Computed values

| formula | symmetry | case | method | remark | result |
|---|---|---|---|---|---|
| InGaAlN3 | P3m1 | - | DFT-PBEsol | - | atomic volume 12 Å³/atom |
| HfVO$_{4}$ | P-4m2, #115 | - | LDA+U | doubtful: the gap is so narrow that the bands may be inverted | electron effective mass m* 0.73 mₑ |
| Ge5C7 | Cm | -2.25% biaxial strain in the (010) plane, other dimensions held | DFT-r2SCAN | - | density of states within about 0.4 eV of the Fermi energy 0.125 states/eV per atom; E(ε) − E(0) 7.253 meV atom⁻¹; avg. in-plane stress (+ = tension) -5.245 GPa |
| CdGe$_{2}$I$_{6}$ | P-3m1, #164 | - | PBE0@PBE | - | calculated E$_{gap}$ 3.2 eV |
| MnFe3 | C2/m | +4.5% uniaxial strain along [001], other dimensions held | DFT-PBE | - | magnetization M 0.0 μB/atom |
| SnGeN2 | Ima2 | -1.5% biaxial strain in the (010) plane | PET-OMat-S (machine-learned potential) | - | E(ε) − E(0) 4.331 meV atom⁻¹; avg. in-plane stress (+ = tension) -3.356 GPa |
| Ga$_{2}$AsP | Cm, #8 | +2% [001] uniaxial strain, lateral dimensions fixed | DFT-PBEsol | - | avg. NN distance r$_{NN}$ 2.387 Å; shortest center-to-vertex distance in the P coordination polyhedron 2.354 Å; distance from phosphorus to the furthest atom in its first coordination sphere 2.404 Å |
| TaVO$_{4}$ | P-42$_{1}$m, #113 | using the TaNbO$_{4}$ cell parameters | DFT-PBEsol | - | magnetization M 0.3 μB/atom |